Compound  Symmetry  System  Method  Remark  Surface energy [J/m2]
(10-10)-oriented trigonal ZrNb8 surface  P-31m  -  r2SCAN  -  2.0
LaIr2B2  Fddd  (010) surface  r2SCAN  -  1.6
cubic Cu(CO)(PF6)  P213  (201) surface plane  r2SCAN+U+rVV10  perhaps lowered by a distortion  0.1
La2RuN3  Immm  (011) surface  r2SCAN+rVV10  -  1.6
(101)-oriented orthorhombic TeSeO4 surface  Pbam  -  r2SCAN+rVV10  -  0.5
(011)-oriented orthorhombic ZnInGeN3 surface  C2221  -  r2SCAN+rVV10  -  1.9
rosickyite (sulfur)  -  (12-1) surface plane  r2SCAN+rVV10  -  0.1
(001)-oriented triclinic Ba3Al6Ge2O16 surface  P1  -  r2SCAN  -  1.2
CsTaS3  P63/mmc  (10-11) surface  r2SCAN+rVV10  perhaps lowered by a distortion  0.3
(100)-oriented tetragonal Li2Ti3Pt2AuIn3 surface  I-4m2  -  r2SCAN  -  1.6
(113)-oriented orthorhombic Nb3W surface  Cmme  -  r2SCAN  -  2.6
tetragonal WSi2  I4/mmm  (101) surface  r2SCAN  -  2.3
(110)-oriented cubic TaCoSb surface  F-43m  no spin  r2SCAN  -  1.0
(12-1)-oriented monoclinic CdZn2I6 surface  Pc  -  r2SCAN+rVV10  perhaps lowered by a distortion  0.2
(102)-oriented tetragonal AgZn3 surface  P-4m2  -  r2SCAN  -  1.0
(102)-oriented tetragonal AgCuHgSnTe4 surface  I-4  -  r2SCAN+rVV10  -  0.4